Computed values

Q: What does r²SCAN+rVV10//rev-vdW-DF2 give for CH₃OH* dissociation to CH₃O* and H* on the Mo(321) surface at a Cp precoverage of 2.4 nm⁻² (periodic surface cell of 1.67 square nanometres) (remark: not checked against measurements; the layer has a lower arrangement that the search missed)?
A: The reaction energy (each species adsorbed separately) is -1.84 eV.

Task: estimate the HSE06 on r²SCAN geometries result for an O atom (of a hydroxyl; neighbours Ga at 1.86 Å (which has 4 O), Ga at 1.97 Å (5 O); H at 0.968 Å; 0.97 Å from the defect) at interstitial H (charge -1; as a hydroxyl; nearest metals Ga at 2.4 Å, Ga at 2.4 Å, Ga at 2.9 Å, Ga at 3.3 Å and Ga at 3.4 Å) in a-Ga₂O₃ (remark: such values missed their lab check; a learned potential made the glass; metals trap two of the electrons; includes a lasting rearrangement of the glass).
Answer: quadrupole coupling C_Q of ¹⁷O 7.46 MHz and field-gradient asymmetry η 0.73